DFT results

Hf-substituted anatase TiO<sub>2</sub> (1 Hf on Ti sites per 8 formula units), (001) thin film, 0% in-plane biaxial strain, P-42m, ideal anatase cell setting with a ≤ b; PBEsol on r2SCAN+rVV10 geometries (remark: this method missed its lab check); a-axis high-frequency permittivity ε<sub>∞</sub> 6.50; high-frequency dielectric constant along b 6.50; optical dielectric constant along the c axis 5.91
gaseous CH2=CF, name: 1-fluorovinyl radical; B2GP-PLYP-D3(BJ)//ωB97X-D3(BJ); adiabatic ionization potential 8.77 eV; AEA 1.45 eV
bare β-Si3N4(0001), N atom (in C9H24HfN3; bonded to 2 C and Hf, and to Si of the surface; N-C 1.45 to 1.49 Å, N-Hf 2.28 Å, N-surface Si 1.81 Å) of the adsorbed product of the step Hf(NEtMe)4 → Hf(NEtMe)3* + NEtMe*, coverage 0.67 per nm²; PBEsol ΔSCF on r2SCAN+rVV10 geometries (remark: not checked against measurements; the surface is metastable, as it has a lower form; the product may have lower forms); N 1s CLS (reference: N bound to 2 C and 1 Hf in gas-phase TEMAHf) 2.69 eV
oxygen interstitial defect in amorphous In-Ga-Zn oxide of metal composition In:Ga:Zn = 3:2:1, averaged over sites, E<sub>F</sub> = CBM, ½O<sub>2</sub> reference; HISS (remark: a learned potential made the glass; not checked against measurements, and a related check on crystals missed); formation energy in charge state 0 0.80 eV; formation energy in charge state -2 -1.69 eV
an O vacancy in amorphous In-Zn oxide (In:Zn = 1:2), 23 sampled sites that can trap electrons, Fermi level at the conduction band minimum; HSE06 (relaxed in HSE06) (remark: a learned potential made the glass; not checked against measurements); fraction of sites with stable charge state +2 78 %; fraction of sites with stable charge state 0 22 %
gas-phase reaction CH2 → CH + H; a collision-limit estimate on PBE0-D3(BJ) (remark: not checked against measurements); log₁₀ of the upper-bound high-pressure-limit rate coefficient in s⁻¹ at 200 °C -32.6; log₁₀ of the upper-bound high-pressure-limit rate coefficient in s⁻¹ at 300 °C -24.1; log₁₀ of the upper-bound high-pressure-limit rate coefficient in s⁻¹ at 400 °C -18.1
layer of atomic O on the Cu(111) surface, O areal density 15.8 atoms nm⁻²; BEEF-vdW on rescaled rev-vdW-DF2 geometries (remark: the same calculation in rev-vdW-DF2 missed its lab check on pure metals; magnetic, but relaxed without spin; metastable, as a structure with a displaced host atom lies over 1 eV lower); mean adsorption energy per O atom (O taken from gaseous H2O minus H2, negative if exothermic) 2.39 eV
(110)-oriented silicon with hydrogen surface termination outside the reaction site, band of the Ge-H stretch of GeH bonded to Ge and two Si (one mode per cell) at the reacting site before the step Cl* + H* → HCl(g) (at two bonded surface atoms (Ge-Cl and Ge-H)), cell covering 1.3 square nanometres; r2SCAN+rVV10; average length of the stretching bonds 1.538 Å; Cartesian IFC between the bonded atoms in the bond direction 15.1 eV/Å²
aniline adsorbed on α-cristobalite SiO2(101) with 4.9 Si-CH3 per nm², molecular adsorbate, areal density 0.61 nm⁻²; r2SCAN+rVV10; sum of the net atomic Bader charges over the adsorbate 0.00 e; adsorption-induced change in vacuum level, ΔE<sub>vac</sub> 0.28 eV
polar orthorhombic (Pca21) ZrO2, clamped to the polar phase's (111) plane at -3% biaxial strain, in its own lowest orientation; r2SCAN (remark: not checked against measurements); calculated band gap 4.46 eV
theta-copper dialuminide (space group I4/mcm, no. 140), Pd on the Al site; r2SCAN (remark: not checked against measurements); lowest eigenvalue of the elastic dipole tensor (positive for lattice expansion) -5.9 eV; intermediate eigenvalue of the elastic dipole tensor (positive for lattice expansion) -1.1 eV; largest principal value of the elastic dipole tensor (positive for lattice expansion) 1.5 eV
TaSi<sub>2</sub>(10-12)-Si surface carrying an atomic Cl adlayer, 1.53 nm² of surface per periodic cell; rev-vdW-DF2 (remark: the surface itself rearranges; at best metastable in rev-vdW-DF2; may be far too high, as forms that rebuild the surface were set aside); work function of the adsorbate-covered surface at 12.4 per nm² 5.56 eV; average Bader charge per adsorbate at a coverage of 12.4 nm⁻² -0.66 e